Simulation summary

| Crystal | Symmetry | Functional | Remark | Formation energy [eV/atom] | lab value |
|---|---|---|---|---|---|
| rhombohedral Ba2ZnSi | R3m, No. 160 | r2SCAN meta-GGA | - | -0.37 | - |
| cubic MnNi3S4 | P-43m, No. 215 | DFT (PBEsol) | - | -0.59 | - |
| orthorhombic KNa2AuO2 | Pnnm, No. 58 | r2SCAN meta-GGA | - | -1.21 | - |
| tetragonal Y2ZrZn | P4mm, No. 99 | MACE-MPA-0 (machine-learned potential) | - | -0.11 | - |
| CsNaAu2F8 | Imm2 | PET-MAD-S 1.6 (machine-learned potential) | - | -1.88 | - |
| trigonal TiMoSi3C5 | P3m1, No. 156 | HSE06 hybrid DFT | doubtful: it includes the strain energy of another functional's geometry | 0.04 | - |
| BaCa3S4 | P4/mmm | r2SCAN meta-GGA | - | -2.38 | - |
| monoclinic ordered CdS0.75Se0.25 | Cm, No. 8 | DFT (PBEsol) | - | -0.62 | - |
| rhombohedral ordered Ga0.75Al0.25P0.25As0.75 | R3m, No. 160 | TM | - | -0.34 | - |
| monoclinic InGa2P2As | Cm, No. 8 | SCAN+rVV10 | - | -0.37 | - |
| CaAuH3 | R3m | HSE06 hybrid DFT | - | -0.29 | - |
| tetragonal BaBe2Sb2 | I4/mmm, No. 139 | SCAN | - | -0.39 | - |
| orthorhombic MgZr3 | Pmm2, No. 25 | MS1 | - | 0.07 | - |
| orthorhombic RuAgO3 | Pmmm, No. 47 | r2SCAN meta-GGA | - | -0.78 | - |
| trigonal CdHg2Zn3Te6 | P3m1, No. 156 | vdW-DF-cx | - | -0.23 | - |
| RbKNa2MgZn3P4 | Cm | PET-OMAD-S (machine-learned potential) | - | -0.45 | - |
| orthorhombic YNi4Al | Cmmm, No. 65 | HSE06 hybrid DFT | - | -0.49 | - |
| tetragonal Al3Au4Zn | P4/mmm, No. 123 | GAM | - | -0.09 | - |
| trigonal Sb3GaN4 | P3m1, No. 156 | MACE-MPA-0 (machine-learned potential) | - | 0.40 | - |
| monoclinic SiTe2F5 | C2/m, No. 12 | rVV10 | - | -2.26 | - |
| Ir4Pd2InGa5 | I4/mmm | r2SCAN meta-GGA | - | -0.42 | - |
| vacancy-ordered double perovskite cesium hafnium bromide | - | PET-MAD-S 1.6 (machine-learned potential) | - | -2.05 | formation enthalpy -1793 kJ/mol, or -2.065 eV/atom (298 K) |
| orthorhombic ordered ZrS1.5Te0.5 | Pmn2_1, No. 31 | rVV10 | - | -1.47 | - |
| orthorhombic MgSb2 | Pna2_1, No. 33 | DFT-LDA | doubtful: it includes the strain energy of another functional's geometry | -0.08 | - |
| tetragonal TiTaNbRu3 | P4mm, No. 99 | MACE-MPA-0 (machine-learned potential) | - | -0.44 | - |
| Cs2Al2N2S | C2/m | PBEsol+D3(BJ) | - | -0.97 | - |
| MgRuGa | I4mm | DFT (PBEsol) | - | -0.22 | - |
| tetragonal RuRhPt2 | P4/mmm, No. 123 | DFT-LDA | - | 0.05 | - |
| rhombohedral ZnHfO3 | R3c, No. 161 | RPA@r2SCAN | doubtful: it includes the strain energy of another functional's geometry | -2.90 | - |
| Au7Ge | Fm-3m | DFT-LDA | - | 0.04 | - |
| orthorhombic Pd5PtAg2 | Immm, No. 71 | PET-MAD-S 1.6 (machine-learned potential) | - | -0.05 | - |
| cubic Be4IrAl | F-43m, No. 216 | MS0 | - | -0.61 | - |